PBEsol on r²SCAN+rVV10 geometries predicts that anatase (TiO2)_8 containing 1 substitutional Te at Ti positions (stress-free, space group Cm, the ideal anatase cell's axes a ≤ b) (remark: not checked against measurements) has a mean Born effective charge of Ti along a of 6.44 e, a mean Born effective charge of Ti along b of 6.34 e, a mean Born effective charge of Ti along c of 5.65 e, a mean Born effective charge of Te along a of 6.85 e, a mean Born effective charge of Te along b of 5.43 e and a mean Born effective charge of Te along c of 5.83 e.
PBEsol on r²SCAN+rVV10 geometries predicts that a (001)-oriented SrTiO3/BaTiO3 perovskite superlattice (1 and 3 cation planes in turn, stress-free, space group Cm, pseudocubic axes a ≤ b) (remark: not checked against measurements) has a mean Born effective charge of Ti along a of 6.45 e, a mean Born effective charge of Ti along b of 6.45 e, a mean Born effective charge of Ti along c of 6.37 e, a mean Born effective charge of O along a of -3.06 e, a mean Born effective charge of O along b of -3.06 e and a mean Born effective charge of O along c of -3.04 e.